At the HSE06-D3(BJ)//r²SCAN+rVV10 level, the reaction SiH3CH3(g) + H* → SiH2CH3* + H2(g) (exchange with a surface group; the two bonds swap partners) at a surface Ge atom on H-terminated Ge(111) (1.25 nm² cell) (remark: not checked against measurements) shows an adsorption energy before reaction (negative if bound) of -0.27 eV, a reaction energy (from the separated reactants to the separated products) of -0.48 eV, a reaction energy (from the separated reactants to the adsorbed products, before desorption) of -0.53 eV and a desorption energy of the gaseous product of 0.06 eV.

According to r2SCAN, monoclinic ZrO2, space group P21/c, with Ca on 6.25% and W on 6.25% of cation sites (stress-free, one quasi-random Zr28Ca2W2O64 cell) (remark: not checked against measurements) has an energy relative to the polar Pca21 phase of -38.3 meV per formula unit.

According to LAK with a full core hole on r²SCAN geometries, a random O atom in amorphous oxide with a metal composition of In:Ga:Zn = 1:2:1 (defect-free) (remark: such values missed their lab check; a learned potential made the glass) has an onset of the O K-edge absorption (where the cross-section reaches 0.25 Mb, with 1 eV broadening, calibrated to ZnO's measured peak, mean over 64 sites) of 532.21 eV, an onset of the O K-edge absorption (where the cross-section reaches 0.25 Mb, with 1 eV broadening, calibrated to ZnO's measured peak, lowest of 64 sites) of 531.00 eV, an onset of the O K-edge absorption (where the cross-section reaches 0.25 Mb, with 1 eV broadening, calibrated to ZnO's measured peak, highest of 64 sites) of 533.10 eV, a scatter (1σ) of the onset of the O K-edge absorption (over 64 sites) of 0.47 eV, an onset of the O K-edge absorption (where the cross-section reaches 0.25 Mb, with 1 eV broadening, calibrated to ZnO's measured peak, mean over the 6 sites where it's bonded to 2 Ga and 1 Zn) of 532.56 eV and an onset of the O K-edge absorption (where the cross-section reaches 0.25 Mb, with 1 eV broadening, calibrated to ZnO's measured peak, mean over the 3 sites where it's bonded to 3 Ga) of 532.79 eV.

According to DD-PBE0 on HSE06 geometries, Zr-site La complexed with Zr-site La in monoclinic ZrO2 (charge -1, spin 1/2, about C1 symmetry, nucleus: Zr with 7 O at 2.05 to 2.27 Å, 2.18 Å from the atom with the most spin) (remark: this charge is never the stable one) has a quadrupole coupling eQVzz/h of ⁹¹Zr of 27.4 MHz and a net spin on the atom (in its Voronoi cell) of -0.013 electrons.

According to HSE06, Si-site B complexed with Si on the Hf site in hafnon (HfSiO4) (charge 0, spin 1/2, about C1 symmetry, nucleus: O with 2 Si at 1.67 to 1.86 Å and 1 Hf at 2.24 Å, 2.48 Å from the atom with the most spin) (remark: a lower, rearranged state exists) has a principal ¹⁷O hyperfine value (smallest in size) of -5.91 MHz, a principal ¹⁷O hyperfine value (middle in size) of -6.00 MHz, a principal ¹⁷O hyperfine value (largest in size) of -26.1 MHz and a core-polarization part of the isotropic ¹⁷O hyperfine coupling of 5.14 MHz.

According to PBEsol on r²SCAN geometries, vacancy-mediated Sc diffusion in Nb in Im-3m (on Nb's site, paired with a vacancy of Nb) (remark: the same calculation in r2SCAN missed its lab check on differences between solutes) has an activation energy of diffusion with equilibrium vacancies of 3.03 eV and an activation energy of diffusion at a fixed vacancy concentration of 0.17 eV.

According to DD-RSH-CAM, Se-site Bi in orthorhombic GeSe has a distance from the Bi atom to its nearest neighbour, Ge (charge +1) of 2.77 Å, a displacement of the Bi atom from the lattice site (charge +1) of 0.41 Å, a distance from the Bi atom to its nearest neighbour, Ge (charge 0) of 2.76 Å, a displacement of the Bi atom from the lattice site (charge 0) of 0.12 Å, a distance from the Bi atom to its nearest neighbour, Ge (charge -1) of 2.75 Å and a displacement of the Bi atom from the lattice site (charge -1) of 0.19 Å.

At the HSE06 ΔSCF level, an Al atom (bonded to 3 O at 1.81 to 1.91 Å and 1 Al at 2.48 Å; 1.9 Å from the defect's centre; 5.0 Å into the amorphous Al2O3 from the interface at the C face (000-1) of 4H-SiC) at an O vacancy (charge 0; 5.3 Å into the amorphous Al2O3 from the interface at the C face (000-1) of 4H-SiC) in a stack of 4H-SiC(0001) with an overlayer of Al2O3 (remark: atoms' shifts narrowly missed their lab check; one small model of the interface; the frozen core made Al's shifts 12% off in test molecules) shows a core-level Al 2p binding-energy shift (relative to the mean line inside the amorphous Al2O3 without the defect) of -0.81 eV.

At the harmonic transition-state theory on optB88-vdW//rev-vdW-DF2 level, the bond-breaking step CH3CH2I* → CH2CH2I* + hydrogen adatom on iridium (111) with a preadsorbed CO density of 7.8 nm⁻² (1.03 nm² cell) (remark: the same calculation in rev-vdW-DF2 missed its lab check on clean surfaces' barriers; the layer rearranges into a higher form than its reference, and a lower one may exist; the barrier may be too high, as the path starts above the reactants' lowest state) shows a log10 of the forward rate constant in s⁻¹ (200 °C) of -6.5, a log10 of the forward rate constant in s⁻¹ (300 °C) of -3.3, a log10 of the forward rate constant in s⁻¹ (400 °C) of -1.1 and a log10 of the backward rate constant in s⁻¹ (300 °C, per site at unit coverages) of 3.7.

According to r²SCAN on HSE06 geometries, Cr on Ti's site in anatase TiO2 in I41/amd (charge +2, spin 1, about Cs symmetry, nucleus: Cr with 6 O at 1.62 to 2.06 Å, part of the defect and with the most spin) (remark: a lower, rearranged state exists; the ground state is unsure) has a net spin on the atom (in its Voronoi cell) of 1.039 electrons.

At the r²SCAN+rVV10 level, the etch step (*N)3Si(NH2) + HF(g) + HF(g) → (*N)3SiF + HF(g) + NH3(g) (HF replacing NH2, with a second HF as the proton's relay) on NH2/NH-terminated β-Si3N4(10-10) (4.5 NH2/nm², 4.5 NH/nm²) (1.32 nm² cell) (remark: the saddle covers only a later part of the step; the saddle covers only part of the step) shows a zero-point correction to the activation barrier (from the adsorbed state) of 0.04 eV and a zero-point correction to the transition-state energy (relative to the separated reactants) of 0.21 eV.

According to G0W0@ωB97X-D3(BJ)//ωB97X-D3(BJ), gaseous Ir(CO)(PMe3) (name: carbonyl(trimethylphosphine)iridium) (remark: not checked against measurements) has a binding energy of occupied level 1 (counted from the highest, with levels of like energy grouped) of 6.9 eV, a binding energy of occupied level 2 (counted from the highest, with levels of like energy grouped) of 7.3 eV, a binding energy of occupied level 3 (counted from the highest, with levels of like energy grouped) of 7.7 eV, a binding energy of occupied level 4 (counted from the highest, with levels of like energy grouped) of 7.7 eV, a binding energy of occupied level 5 (counted from the highest, with levels of like energy grouped) of 8.0 eV and a binding energy of occupied level 6 (counted from the highest, with levels of like energy grouped) of 8.5 eV.

At the r²SCAN-D4/SMD//B3LYP-D4 level, low-k OSG Si-O scission by F⁻(aq) with NH4⁺(aq) (cluster model Si(CH3)(OH)2-OSi(OH)3) (3 further explicit waters, etchant at 1 mol/L, its parts already together, associative path) (remark: this method missed its lab check) shows a Gibbs energy barrier at 25 °C (largest rise from the reactants or any minimum reached first) of 57.3 kJ/mol and a log10 of the Eyring rate per bond in s⁻¹ (25 °C, 1 mol/L of preassociated etchant) of 2.8.

According to r²SCAN+rVV10, a vacuum-separated HfO2 (100) slab containing 6 cation planes and constructed from the non-centrosymmetric orthorhombic structure (space group Pca2_1) (polar axis c, 1×2 cell, bare, doped with 1 Nb for Hf and 1 N for O per 51 Å² cell, dopants in the outermost cation layer) (remark: not checked against measurements; the doped film is only metastable; the k-mesh can miss a band edge) has an ionisation energy (face near the dopants) of 7.39 eV, an ionisation energy (far face) of 7.67 eV, an electron affinity (face near the dopants) of 3.72 eV, an electron affinity (far face) of 4.00 eV and a calculated band gap (counting any surface states) of 3.68 eV.

According to LAK with a full core hole on r²SCAN geometries, an O atom (neighbours Zn at 1.89 Å (which has 4 O), Zn at 1.94 Å (4 O), In at 2.19 Å (6 O), In at 2.21 Å (5 O)) in amorphous InGaZnO4 of low density (5.53 g/cm³) (defect-free, quenched sample 5, 1 eV broadening, energy scale calibrated to ZnO's measured peak) (remark: not checked against measurements; a learned potential made the glass) has a peak cross-section of the O K-edge absorption (1st of 3 peaks) of 0.80 Mb, a peak cross-section of the O K-edge absorption (2nd of 3 peaks) of 0.85 Mb and a peak cross-section of the O K-edge absorption (3rd of 3 peaks) of 0.65 Mb.

According to PBEsol ΔSCF on r²SCAN+rVV10 geometries, a C atom (bonded to O and 2 C, and to O of the surface) of intact adsorbed hexafluoroacetylacetone (enol) on hydroxyl-covered monoclinic HfO2(001) with a bridging OH density of 7.6 × 10¹⁴ cm⁻² (coverage 0.95 per nm²) (remark: not checked against measurements; at best metastable, as a reacted form is lower) has a core-level C 1s binding-energy shift (relative to C bonded to O and 2 C in gaseous Hhfac, 1.23, 1.43 and 1.54 Å from its heavy neighbours) of -0.36 eV.

At the rev-vdW-DF2 level, the reaction Co(EtCp)2* + H* → Co(EtCp)* + EtCpH* on Co/Si-terminated CoSi2(110) (EtCpH: 1-ethylcyclopentadiene) (remark: DFT didn't follow the whole path) shows a Co-C distance in the transition state (breaking bond) of 2.01 Å, a C-H distance in the transition state (forming bond) of 2.88 Å, a magnitude of the transition state's imaginary frequency (rigid slab) of 45 cm-1, a net Bader charge on the adsorbate in the transition state of -0.69 e and a zero-point correction to the forward barrier of -0.13 eV.

At the harmonic transition-state theory on r²SCAN+rVV10//rev-vdW-DF2 level, the reaction Al(N(CH3)2)(EtCp)* → Al(N(CH3)2)* + (EtCp)* on Al-terminated NiAl(100) (remark: the same calculation in rev-vdW-DF2 missed its lab check on barriers; an adsorbate's ring lies on the surface, and has nearly left its metal; the barrier may be far too high, as the top wasn't joined to the reactant; no saddle, as the path falls straight to the products) shows a log10 of the forward rate constant in s⁻¹ (200 °C) of 5.4, a log10 of the forward rate constant in s⁻¹ (300 °C) of 7.0 and a log10 of the forward rate constant in s⁻¹ (400 °C) of 8.1.

At the HSE06 on r²SCAN geometries level, an O atom (neighbours Ga at 1.86 Å (which has 4 O), Ga at 1.88 Å (4 O), Zn at 2.04 Å (4 O); 3.5 Å from the defect) at an O vacancy (charge 0; the missing O was bonded to 2 Ga and 1 Zn; nearest metals Ga at 1.2 Å, Ga at 1.7 Å, Zn at 2.7 Å, Ga at 3.1 Å and Zn at 3.3 Å) in non-crystalline Ga-Zn oxide of metal composition Ga:Zn = 1:1 (remark: such values missed their lab check; a learned potential made the glass) shows a quadrupole coupling C_Q of ¹⁷O of 4.18 MHz and a field-gradient asymmetry η of 0.31.

At the r2SCAN level, an O atom (bonded to 4 In; 3.06 Å from the defect) at an O vacancy (charge +2; the missing O was bonded to 3 In; nearest metals In at 2.3 Å, In at 2.3 Å, In at 2.6 Å, In at 3.0 Å and In at 3.5 Å) in In2O3 in the amorphous state (remark: not checked against measurements; a learned potential made the glass; includes a lasting rearrangement of the glass; without the cell's charged background, about 0.2 eV higher per unit of positive charge; with the core hole its sign may differ) shows an initial-state O 1s binding-energy shift (relative to its element's mean in the defect-free film) of 0.05 eV and an initial-state O 1s binding-energy shift (relative to the same atom without the defect) of 0.05 eV.

According to ωB97M-V/C-PCM//B3LYP-D4, the aqueous cleavage of the Si-C bond of Si(OH)3-C2H5 (a cluster model of a low-k film, as made or after a plasma) by acid hydrolysis with H3O⁺ (3 further explicit waters, etchant at 1 mol/L, an alternative to the lowest path found, direct path with no adduct) (remark: this method missed its lab check; probably too high, as the hydronium must stay beside the bond) has a Gibbs energy barrier at 25 °C (largest rise from the reactants or any minimum reached first) of 178.7 kJ/mol.

At the level of a mean-field microkinetic model on RPBE//rev-vdW-DF2 (worse than guessing on published processes), thermal ALD of HfSi on Si-terminated HfSi(210) (axes b < c < a) from Hf(N(CH3)2)3Cp, then Si2H6 (doses: 10 Pa for 2 s then 100 Pa for 10 s, with 5 s purges) (remark: this model missed its lab check; the model has no sink for the precursor's carbon, so any that stays limits growth; no growth of HfSi; that may be false, as this functional puts deposition too far uphill) shows a net Hf growth per cycle (400 °C) of 0.00 atoms/nm² and a net Si growth per cycle (400 °C) of 0.00 atoms/nm².

At the HSE06 on r²SCAN geometries level, an O atom (bonded to 3 In and 1 Zn at 1.91 to 2.37 Å) in non-crystalline In-Zn oxide of metal composition In:Zn = 2:1 (defect-free, quenched sample 8) (remark: such values missed their lab check; a learned potential made the glass) shows a quadrupole coupling C_Q of ¹⁷O of 2.89 MHz.

According to r2SCAN, Al_i at the C-terminated core of the 30° Shockley partial of a basal-plane dislocation in C1 Si1 in P6_3mc (4H polytype, Burgers vector 1/3⟨1-100⟩, line along ⟨11-20⟩, glide plane (0001), core structure: glide set, with its core atoms paired along the line, one defect per 12.3 Å of line) has a distance from Al to its nearest atom (in the bulk, charge +3) of 1.89 Å and a Löwdin charge of Al (in the bulk, charge +3) of 0.89 e.

According to r²SCAN with HSE06 band edges, N at an interstitial site in Mg1 Se8 Zn7 in F-43m (an ordered alloy) (remark: a lower state may be missing) has a highest stable charge of 1 e and a lowest stable charge of -1 e.

At the HSE06 level, Al-site Si complexed with Al-site Zr in wurtzite AlN (in its lowest form at each charge) (remark: not checked against measurements) shows a lowest principal value of the elastic dipole (positive if it expands the crystal) (charge 0) of 4.2 eV, a middle principal value of the elastic dipole (positive if it expands the crystal) (charge 0) of 10.2 eV and a highest principal value of the elastic dipole (positive if it expands the crystal) (charge 0) of 14.1 eV.

At the PBE0-D3(BJ)//ωB97X-D3(BJ) level, the gas-phase ion-pair formation e⁻ + SeH(NHtBu) → Se(NHtBu)⁺ + H⁻ + e⁻ (remark: not checked against measurements) shows a thermochemical threshold energy at 0 K of 9.82 eV.

According to r²SCAN+rVV10//rev-vdW-DF2, N2O* → N2* + O* on Rh(111) precovered with 9.9 O/nm² (1.01 nm² cell) (remark: not checked against measurements; the layer rearranges into a higher form than its reference, and a lower one may exist; the search may have missed a lower arrangement of the layer; the slab's lower magnetic state isn't used) has a reaction energy (each species adsorbed separately) of -1.50 eV.

According to r²SCAN+rVV10, a wurtzite-type Al0.67Sc0.33N(0001) capacitor with Si-terminated CoSi2(111) electrodes at zero bias (8 cation planes thick, ordered alloy with zigzag chains of the rarer cation, fluorite-type CoSi2 strained to fit the film, abrupt single-domain model, polarized from bottom to top, with one N vacancy in the outermost layer at the top interface, one per 83 Å², neutral cell, planes counted from the interface that the polarization points away from) (remark: not checked against measurements; an electrode reconstructed) has a defect-induced band shift relative to the Fermi level in cation plane 7 of -0.14 eV and a defect-induced band shift relative to the Fermi level in cation plane 8 of -0.04 eV.

At the r²SCAN+rVV10 level, the removal of one surface atom as TiF4(g) on hydroxylated, reconstructed SrO-terminated (001) surface of tetragonal SrTiO3, with OH bridging two Sr and lattice OH, after replacing 6.6 OH per nm² by F (1.21 nm² cell) (remark: not checked against measurements; an upper bound) shows a removal energy (at the easiest site found, with any ligands taken from the surface) of 8.74 eV.

According to r²SCAN+rVV10, monoclinic ZrO2, space group P21/c, with Al on 3.12% and V on 3.12% of cation sites (stress-free, one quasi-random Zr30AlVO64 cell) has a monoclinic angle of 98.9 degrees and a volume per cation site of 34.87 Å³.

At the RPBE ΔSCF on r²SCAN+rVV10 geometries level, a surface Ti atom (bonded to 5 N, and to Cl of the adsorbate; 0.1 Å below the adsorbate-free surface's top heavy atom; one of 2 alike) beside the adsorbed product of the step TiCl3* → TiCl2* + Cl* (earlier: TiCl4 dissociates at its bond to Cl) on bare TiN (100) substrate (coverage 0.86 per nm²) (remark: its lab check passed, but had no case like this; its calibration, in a metal, may not carry over; the product may have lower forms) shows a core-level Ti 2p3/2 binding energy (from the Fermi level, calibrated to one measured line) of 454.84 eV.